When Cu-doped ZnTe (F-43m, 5.6×10²⁰ cm⁻³, 3.12% of Zn sites substituted) (periodic array of neutral dopants, at the undoped r2SCAN+rVV10 lattice, no spin-orbit coupling) is calculated with LAK on r2SCAN geometries (remark: the same calculation in HSE06 missed its lab check), the computed band gap change of the undoped host at the same hole concentration in a jellium background is 0.003 eV, the optical band gap widening (undoped host, same hole concentration, jellium background) is 0.293 eV, the optical mass of the pristine host at the same hole density with compensating jellium is 0.530 m_e and the unscreened plasmon energy of the undoped host at matched hole density in a homogeneous neutralizing background is 1.20 eV.
When InAlP2 (P-4m2) with Zn on 12.5% of the Al sites (1.4×10²¹ cm⁻³) (ordered alloy, periodic array of neutral dopants, at the undoped r2SCAN lattice, no spin-orbit coupling) is calculated with TASK on r2SCAN geometries (remark: the same calculation in HSE06 missed its lab check; the band edge that is followed isn't the host's outermost in this method), the computed band gap change of the undoped host at the same hole concentration in a jellium background is 0.064 eV.
We ran TASK on r2SCAN+rVV10 geometries on 2H-MoTe2 (P63/mmc) with Br on 1.56% of the Te sites (4.1×10²⁰ cm⁻³) (bulk layered crystal, periodic array of neutral dopants, at the undoped r2SCAN+rVV10 lattice, site symmetry 3m, no spin-orbit coupling) (remark: the same calculation in HSE06 missed its lab check; another form is close in energy, and other methods may prefer it) and found that its computed bandgap shift of the undoped host with the same number of added electrons and a uniform compensating background is -0.005 eV.
When AlAs (F-43m) with Be on 3.12% of the Al sites (6.8×10²⁰ cm⁻³) (periodic array of neutral dopants, at the undoped r2SCAN lattice, no spin-orbit coupling) is calculated with HSE06 on r2SCAN geometries (remark: this method missed its lab check), the computed band gap change of the undoped host at the same hole concentration in a jellium background is 0.004 eV, the optical mass of the pristine host at the same hole density with compensating jellium is 0.529 m_e and the unscreened plasmon energy of the undoped host at matched hole density in a homogeneous neutralizing background is 1.33 eV.
When Se-doped AlAs (F-43m, 6.8×10²⁰ cm⁻³, 3.12% of As sites substituted) (periodic array of neutral dopants, at the undoped r2SCAN lattice, no spin-orbit coupling) is calculated with HSE06 on r2SCAN geometries (remark: this method missed its lab check), the computed bandgap shift of the undoped host with the same number of added electrons and a uniform compensating background is -0.037 eV, the electron optical effective mass (undoped host, same electron concentration, jellium background) is 0.393 m_e and the bare plasma energy of the jellium-doped host at the same electron density is 1.55 eV.
We ran HSE06 on r2SCAN geometries on ZnSe (F-43m) with N on 6.25% of the Se sites (1.4×10²¹ cm⁻³) (periodic array of neutral dopants, at the undoped r2SCAN lattice, no spin-orbit coupling) (remark: this method missed its lab check) and found that its computed band gap change of the undoped host at the same hole concentration in a jellium background is 0.000 eV, its optical band gap widening (undoped host, same hole concentration, jellium background) is 0.448 eV, its optical mass of the pristine host at the same hole density with compensating jellium is 0.691 m_e and its unscreened plasmon energy of the undoped host at matched hole density in a homogeneous neutralizing background is 1.66 eV.
When MgZnO₂ (Pmc21) with 6.25% of the Zn sites occupied by Ce (1.3×10²¹ cm⁻³) (ordered alloy, periodic array of neutral dopants, at the undoped r2SCAN lattice, no spin-orbit coupling) is calculated with LAK on r2SCAN geometries (remark: the same calculation in HSE06 missed its lab check), the computed bandgap shift of the undoped host with the same number of added electrons and a uniform compensating background is -0.011 eV, the optical band gap widening (undoped host, same electron concentration, jellium background) is 1.085 eV, the electron optical effective mass (undoped host, same electron concentration, jellium background) is 0.504 m_e and the bare plasma energy of the jellium-doped host at the same electron density is 1.90 eV.
We ran TASK on r2SCAN geometries on cubic BN (F-43m) with Se on 3.12% of the N sites (2.7×10²¹ cm⁻³) (periodic array of neutral dopants, at the undoped r2SCAN lattice, no spin-orbit coupling) (remark: the same calculation in HSE06 missed its lab check) and found that its computed bandgap shift of the undoped host with the same number of added electrons and a uniform compensating background is -0.060 eV, its electron optical effective mass (undoped host, same electron concentration, jellium background) is 0.418 m_e and its bare plasma energy of the jellium-doped host at the same electron density is 2.96 eV.
When 3C-SiC (F-43m) with Be on 6.25% of the Si sites (3.0×10²¹ cm⁻³) (periodic array of neutral dopants, at the undoped r2SCAN lattice, site symmetry -43m, no spin-orbit coupling) is calculated with TASK on r2SCAN geometries (remark: the same calculation in HSE06 missed its lab check; another form is close in energy, and other methods may prefer it), the computed band gap change of the undoped host at the same hole concentration in a jellium background is 0.163 eV, the optical mass of the pristine host at the same hole density with compensating jellium is 0.739 m_e and the unscreened plasmon energy of the undoped host at matched hole density in a homogeneous neutralizing background is 3.36 eV.
We ran DFT-r2SCAN on AlAs (F-43m) with Te on 1.56% of the As sites (3.4×10²⁰ cm⁻³) (periodic array of neutral dopants, at the undoped r2SCAN lattice, no spin-orbit coupling) (remark: the same calculation in HSE06 missed its lab check) and found that its computed bandgap shift of the undoped host with the same number of added electrons and a uniform compensating background is -0.005 eV, its electron optical effective mass (undoped host, same electron concentration, jellium background) is 0.376 m_e and its bare plasma energy of the jellium-doped host at the same electron density is 1.12 eV.
When As-doped ZnTe (F-43m, 5.6×10²⁰ cm⁻³, 3.12% of Te sites substituted) (periodic array of neutral dopants, at the undoped r2SCAN+rVV10 lattice, no spin-orbit coupling) is calculated with TASK on r2SCAN geometries (remark: the same calculation in HSE06 missed its lab check), the computed band gap change of the undoped host at the same hole concentration in a jellium background is 0.012 eV, the optical band gap widening (undoped host, same hole concentration, jellium background) is 0.293 eV, the optical mass of the pristine host at the same hole density with compensating jellium is 0.520 m_e and the unscreened plasmon energy of the undoped host at matched hole density in a homogeneous neutralizing background is 1.21 eV.
We ran LAK on r2SCAN geometries on P-substituted beta-Ga₂O₃ (C2/m, Ga-site fraction 1.67%, dopant concentration 6.3×10²⁰ cm⁻³) (periodic array of neutral dopants, site beside 4 O, at the undoped r2SCAN lattice, site symmetry m, no spin-orbit coupling) (remark: the same calculation in HSE06 missed its lab check) and found that its computed bandgap shift of the undoped host with the same number of added electrons and a uniform compensating background is -0.007 eV, its optical band gap widening (undoped host, same electron concentration, jellium background) is 1.200 eV, its electron optical effective mass (undoped host, same electron concentration, jellium background) is 0.456 m_e and its bare plasma energy of the jellium-doped host at the same electron density is 1.96 eV.
We ran DFT-r2SCAN on InGaZnO4 (R3m) with Y on 11.1% of the Zn sites (1.4×10²¹ cm⁻³) (crystal with Ga and Zn in separate layers, periodic array of neutral dopants, at the undoped r2SCAN lattice, no spin-orbit coupling) (remark: the same calculation in HSE06 missed its lab check) and found that its computed bandgap shift of the undoped host with the same number of added electrons and a uniform compensating background is -0.002 eV, its optical band gap widening (undoped host, same electron concentration, jellium background) is 1.355 eV, its electron optical effective mass (undoped host, same electron concentration, jellium background) is 0.465 m_e and its bare plasma energy of the jellium-doped host at the same electron density is 2.01 eV.
We ran TASK on r2SCAN geometries on Cl_O-doped Zn₂SnO₄ (P₄₁₂₂) at 1.56% O-site occupancy, 7.7×10²⁰ cm⁻³ (periodic array of neutral dopants, site beside 3 Zn and 1 Sn, at the undoped r2SCAN lattice, no spin-orbit coupling) (remark: the same calculation in HSE06 missed its lab check) and found that its computed bandgap shift of the undoped host with the same number of added electrons and a uniform compensating background is -0.028 eV, its optical band gap widening (undoped host, same electron concentration, jellium background) is 0.858 eV, its electron optical effective mass (undoped host, same electron concentration, jellium background) is 0.414 m_e and its bare plasma energy of the jellium-doped host at the same electron density is 1.60 eV.
When InAlP2 (P-4m2) with Mg on 3.12% of the Al sites (3.4×10²⁰ cm⁻³) (ordered alloy, periodic array of neutral dopants, at the undoped r2SCAN lattice, no spin-orbit coupling) is calculated with DFT-r2SCAN (remark: the same calculation in HSE06 missed its lab check), the computed band gap change of the undoped host at the same hole concentration in a jellium background is 0.014 eV, the optical mass of the pristine host at the same hole density with compensating jellium is 0.590 m_e and the unscreened plasmon energy of the undoped host at matched hole density in a homogeneous neutralizing background is 0.892 eV.
We ran TASK on r2SCAN geometries on Ge-doped cubic BN (F-43m) with 6.25% of the B sites substituted (5.3×10²¹ cm⁻³) (periodic array of neutral dopants, at the undoped r2SCAN lattice, no spin-orbit coupling) (remark: the same calculation in HSE06 missed its lab check) and found that its computed bandgap shift of the undoped host with the same number of added electrons and a uniform compensating background is -0.117 eV, its electron optical effective mass (undoped host, same electron concentration, jellium background) is 0.450 m_e and its bare plasma energy of the jellium-doped host at the same electron density is 4.03 eV.
We ran LAK on r2SCAN geometries on heavily germanium-doped BP (F-43m, 2.7×10²¹ dopant atoms/cm³ on 6.25% of the phosphorus sites) (periodic array of neutral dopants, at the undoped r2SCAN lattice, no spin-orbit coupling) (remark: the same calculation in HSE06 missed its lab check) and found that its computed band gap change of the undoped host at the same hole concentration in a jellium background is 0.041 eV, its optical mass of the pristine host at the same hole density with compensating jellium is 0.450 m_e and its unscreened plasmon energy of the undoped host at matched hole density in a homogeneous neutralizing background is 2.86 eV.
When hexagonal 2H-MoS₂ (P63/mmc) with Mo sites 3.12% occupied by V (5.8×10²⁰ dopants/cm³) (bulk layered crystal, periodic array of neutral dopants, at the undoped r2SCAN+rVV10 lattice, no spin-orbit coupling) is calculated with TASK on r2SCAN+rVV10 geometries (remark: the same calculation in HSE06 missed its lab check; the band edge that is followed isn't the host's outermost in this method), the computed band gap change of the undoped host at the same hole concentration in a jellium background is 0.005 eV.
When heavily beryllium-doped BAs (F-43m, 2.3×10²¹ dopant atoms/cm³ on 6.25% of the boron sites) (periodic array of neutral dopants, at the undoped r2SCAN lattice, no spin-orbit coupling) is calculated with DFT-r2SCAN (remark: the same calculation in HSE06 missed its lab check), the computed band gap change of the undoped host at the same hole concentration in a jellium background is 0.038 eV, the optical mass of the pristine host at the same hole density with compensating jellium is 0.381 m_e and the unscreened plasmon energy of the undoped host at matched hole density in a homogeneous neutralizing background is 2.87 eV.
When GaP (F-43m) with Te on 3.12% of the P sites (7.7×10²⁰ cm⁻³) (periodic array of neutral dopants, at the undoped r2SCAN lattice, no spin-orbit coupling) is calculated with DFT-r2SCAN (remark: the same calculation in HSE06 missed its lab check), the computed bandgap shift of the undoped host with the same number of added electrons and a uniform compensating background is -0.009 eV.